First-principles data

Task: estimate the r²SCAN+rVV10 result for H2S on the α-cristobalite SiO2(101) facet with 4.9 NH2 moieties per nm² (coverage 0.61 per nm², intact) (remark: the surface is metastable, as it has a lower form).
Answer: closest H···N hydrogen-bonding contact, adsorbate S-H as donor 2.23 Å and largest adsorption-induced change in S-H bond length 0.017 Å